Calculated properties

AlCl adsorbed on Mo(111); rev-vdW-DF2 (remark: some starts fell apart, so it may be short-lived); shortest bond from adsorbate Al to surface Mo: 2.63 Å; shortest bond from adsorbate Cl to surface Mo: 2.50 Å; Al-Cl bond length within the adsorbate: 2.37 Å